Computed values

Si(100)-(2×1), with one F on each dimer atom, one impact of a neutral 25 eV Ar atom, incident along the normal, on a line that passes 1.28 Å from F 1.5 Å above the top and 1.26 Å from Si at the top, slab at 0 K, depths below the host's highest atom, negative above it by r2SCAN molecular dynamics (remark: one trajectory, not a mean) → kinetic energy of the projectile at t = 1.2 fs 25.02 eV, kinetic energy of the projectile at t = 7.1 fs 24.92 eV, kinetic energy of the projectile at t = 13.1 fs 23.92 eV, kinetic energy of the projectile at t = 19.3 fs 19.98 eV, kinetic energy of the projectile at t = 20.6 fs 19.00 eV, kinetic energy of the projectile at t = 26.2 fs 16.74 eV
MoS2 in the monolayer limit, one impact of a neutral 15 eV Ar atom, incident along the normal, aimed at a point 0.1 Å from the highest atom, which is S, on a line that passes 0.10 Å from S at the top and 1.73 Å from Mo 1.6 Å below the top, slab at 0 K, depths below the host's highest atom, negative above it by r2SCAN molecular dynamics (remark: one trajectory, not a mean) → kinetic energy of the projectile at t = 1.3 fs 15.01 eV, kinetic energy of the projectile at t = 8.9 fs 14.91 eV, kinetic energy of the projectile at t = 16.7 fs 13.88 eV, kinetic energy of the projectile at t = 25.1 fs 8.78 eV, kinetic energy of the projectile at t = 29.4 fs 4.99 eV, kinetic energy of the projectile at t = 56.8 fs 0.18 eV
graphite(0001), one impact of a neutral 56 eV Ar atom, incident along the normal, aimed at a point 0.1 Å from the highest C atom, on a line that passes 0.10 Å from C at the top and 1.36 Å from C at the top, slab at 0 K, at the moment of the greatest force on the projectile by r2SCAN molecular dynamics (remark: the total energy wasn't well conserved; one trajectory, not a mean) → kinetic energy (KE) of the impinging particle 24.30 eV
fluorinated m-HfO2(-111) (18.3 F/nm²), one impact of a neutral 5 eV H atom, incident along the normal, aimed at a point 0.1 Å from the highest Hf atom, on a line that passes 0.54 Å from F 1.8 Å above the top and 0.10 Å from Hf at the top, slab at 0 K, depths below the host's highest atom, negative above it by r2SCAN molecular dynamics (remark: the total energy wasn't well conserved; one trajectory, not a mean) → kinetic energy of the projectile at t = 0.3 fs 5.01 eV, kinetic energy of the projectile at t = 2.3 fs 4.97 eV, kinetic energy of the projectile at t = 4.4 fs 4.62 eV, kinetic energy of the projectile at t = 6.6 fs 3.69 eV, kinetic energy of the projectile at t = 8.4 fs 2.24 eV, kinetic energy of the projectile at t = 9.3 fs 2.69 eV
clean Pt(111), one impact of a neutral 6.8 eV Xe atom, incidence angle 45° from the surface normal, impact parameters 1.17 and 1.94 Å to two top-layer Pt atoms, slab at 0 K, depth measured from the topmost host atom, positive inward by r2SCAN molecular dynamics (remark: one trajectory, not a mean) → kinetic energy of the projectile at t = 1.3 fs 6.87 eV, kinetic energy of the projectile at t = 24 fs 6.90 eV, kinetic energy of the projectile at t = 44.4 fs 6.89 eV, kinetic energy of the projectile at t = 64.9 fs 6.72 eV, kinetic energy of the projectile at t = 85.9 fs 6.15 eV, kinetic energy of the projectile at t = 108.7 fs 4.11 eV
clean W(110), one impact of a neutral 5 eV F atom, at normal incidence, aiming point 0.1 Å from the highest W atom, line of incidence 0.10 Å from surface W and 1.48 Å from W at a depth of 2.1 Å, substrate at 0 K, when the force on the projectile peaks by r2SCAN molecular dynamics (remark: the total energy wasn't well conserved; one trajectory, not a mean) → kinetic energy (KE) of the impinging particle 0.12 eV
clean Mo(110), one impact of a neutral 35 eV Ar atom, projectile launched perpendicular to the surface, aimed to miss top-layer molybdenum by 0.87 Å and molybdenum 2.1 Å deep by 0.84 Å, 0 K substrate, depths taken from the highest host atom, negative above it by r2SCAN molecular dynamics (remark: one trajectory, not a mean) → kinetic energy of the projectile at t = 29.3 fs 10.96 eV, kinetic energy of the projectile at t = 38.1 fs 8.70 eV, kinetic energy of the projectile at t = 59.6 fs 9.57 eV, kinetic energy of the projectile at t = 69 fs 10.13 eV, kinetic energy of the projectile at t = 78.2 fs 10.30 eV, kinetic energy of the projectile at t = 96.6 fs 10.33 eV
F- and NH-containing amorphous Si3N4 after atomic rearrangement, one impact of a neutral 50 eV Ar atom, incident along the normal, on a line that passes 1.77 Å from H 0.7 Å above the top and 1.30 Å from N at the top, slab at 0 K, at the moment of the greatest force on the projectile by r2SCAN molecular dynamics (remark: the total energy wasn't well conserved; one trajectory, not a mean; a learned potential made the glass) → kinetic energy (KE) of the impinging particle 14.58 eV